DFT results

Q: What does MGGAC give for a 2D sheet of TaZrTiSe6 (#146) (2 monolayers)?
A: The work function is 5.37 eV.

Q: What does r2SCAN give for a (001) surface slab of RhMg2Ca8 (thickness ≈ 13 Å, indices referred to the ordered cell, Ba substituted for the outermost Ca)?
A: The work function is 2.49 eV.

Task: estimate the r2SCAN result for the (10-10) AuCa6Sb2 surface (#189) (thickness t = 7.1 Å).
Answer: work function 2.87 eV

Q: What does HSE06 give for the (110) Zn3Au4Ni surface (#123) (thickness t = 6.6 Å)?
A: The work function is 4.73 eV.

Q: What does r2SCAN+SOC give for the (100) Cu3TiHf surface (#129) (thickness t = 9.5 Å)?
A: The work function is 3.87 eV.

Q: What does r2SCAN give for the (111) InTi3 surface (#221) (thickness t = 4.7 Å)?
A: The work function is 4.25 eV.

Q: What does rev-vdW-DF2 give for the (010) surface of La3Al4Ge2 (C2/m) (8.6 Å film)?
A: The work function is 3.93 eV.

Task: estimate the HSE06 result for the (10-11) surface of LaY4Al2 (R-3m) (9.0 Å film).
Answer: work function 2.69 eV

Q: What does HISS give for the (101) Sn5GaMg4 surface (#123) (thickness t = 9.9 Å)?
A: The work function is 3.82 eV.

Q: What does r2SCAN give for a (11-20) surface slab of CuNiLa2O6 (slab thickness of about 11 Å)?
A: The work function is 5.80 eV.

Q: What does PBEsol give for the (11-20) surface of Rh3NiGa2 (P-3m1) (4.2 Å film)?
A: The work function is 4.92 eV.

Q: What does HISS give for the (100) Ir8Fe3 surface (#12) (thickness t = 12.2 Å) (remark: doubtful)?
A: The work function is 4.81 eV.

Q: What does rev-vdW-DF2 give for the (110) Ga2AuSc3 surface (#123) (thickness t = 4.8 Å)?
A: The work function is 4.07 eV.

Task: estimate the PBEsol result for a (10-10) surface slab of RhSr6Sb2 (thickness ≈ 8 Å, indices referred to the ordered cell, Ba substituted for the outermost Sr).
Answer: work function 2.20 eV

Q: What does SOGGA give for the (110) ZnCoTi2 surface (#123) (thickness t = 4.2 Å)?
A: The work function is 4.15 eV.

Task: estimate the mBEEF result for a (010) surface slab of Ga6NiCo5 (~12 Å slab cut parallel to {110} of the cubic parent structure, with Ru occupying the outermost Co sites).
Answer: work function 4.89 eV